Calculated properties

formula, functional, remark, result
lone Ir ad-atom on Al(110), RPBE, "the same calculation in r2SCAN+rVV10 missed its lab check on barriers; the adatom is metastable, as it's lower once it enters or rearranges the surface", hopping diffusion barrier along the second easiest direction 1.737 eV; exchange diffusion barrier with a surface atom 0.435 eV
a single H adatom on bare RuO2(110), rev-vdW-DF2, the same calculation in r2SCAN+rVV10 missed its lab check on barriers, hopping diffusion barrier along the second easiest direction 2.162 eV